Q: What does GGA-PBEsol give for a (112̄0) slab of ordered Zr₀.₅Ti₀.₅N (P6̄m2, No. 187) (4.6 Å film)?
A: The density of states within about 0.2 eV of the Fermi level is 0.677 states/eV per atom.

Q: What does GGA-PBE give for a (001) slab of MoSi2-type AlAu₂ (I4/mmm, No. 139) (4.4 Å film)?
A: The density of states within about 0.2 eV of the Fermi level is 0.431 states/eV per atom.